Computed values

Nb3Au2 (I4/mmm), La substituting for Nb (next to 5 Au and 9 Nb), 1 in 15 / BLYP (remark: doubtful: it includes the strain energy of another functional's geometry) / energy of substitution: 0.81 eV
CuAl2-type AgIn2, substitutional Pt on the Ag site (Pt(Ag)), 1 in 8 / PBEsol / energy of substitution: -1.10 eV
GaAl4As2Sb3 (I-4m2), Cd substituting for Ga, 1 in 5 / vdW-DF-cx (remark: doubtful: it includes the strain energy of another functional's geometry) / energy of substitution: 0.82 eV
CaPtIn5 (P4/mmm), Ge substituting for In (11-fold site), 1 in 20 / HSE06 / energy of substitution: 0.56 eV
In3GaAl2Sb6 (Pmm2), substitutional Ge on the Sb site (Ge(Sb)) (site 3 of 4), 1 in 24 / HSE06 (remark: doubtful) / energy of substitution: 1.15 eV
ordered In0.5Al2.5N2As (R3), substitutional Zn on the Al site (Zn(Al)) (site 2 of 3), 1 in 10 / PBEsol / energy of substitution: 2.22 eV
In3Ga3P2Sb4 (Cm), substitutional Si on the In site (Si(In)) (site 3 of 3), 1 in 9 / PBEsol / energy of substitution: 0.29 eV
SrPb3S4 (Cmmm), P substituting for S (next to 5 Pb and 1 Sr), 1 in 16 / vdW-DF2 (remark: doubtful: it includes the strain energy of another functional's geometry) / energy of substitution: 2.72 eV
Rh2Pd (I4/mmm), substitutional Ru on the Rh site (Ru(Rh)), 1 in 18 / r2SCAN+rVV10 / energy of substitution: 0.02 eV
Ir2Pt (P-3m1), substitutional Pd on the Pt site (Pd(Pt)), 1 in 9 / PBEsol / energy of substitution: -0.01 eV
Ti6C5F (C2/m), substitutional N on the C site (N(C)) (site 2 of 3), 1 in 20 / PBEsol / energy of substitution: -2.05 eV
ZrSnSe4 (I-4), substitutional Sb on the Sn site (Sb(Sn)), 1 in 5 / r2SCAN+D3(BJ)-ATM / energy of substitution: 1.25 eV